Calculated properties

Q: What does ωB97M-V/SMD//B3LYP-D4 with 12 explicit outer waters give for the reaction [Zn(H2O)6]²⁺ + NH2OH ⇌ [Zn(NH2OH)(H2O)5]²⁺ + H2O in aqueous solution (ligand, in any protonation state: hydroxylamine) (remark: this method missed its lab check; the method's mean absolute error on like measurements is 1.8 log units)?
A: The log10 of the binding constant at 25 °C is 1.6 and the standard Gibbs energy of reaction at 25 °C is -8.9 kJ/mol.